| crystal | symmetry | functional | formation energy [eV/atom] |
|---|---|---|---|
| Hf$_{2}$Mo | P4/mmm | MACE-MPA-0 (machine-learned potential) | 0.00 |
| CdSnSeO$_{6}$ | P312 | HSE06 | -1.02 |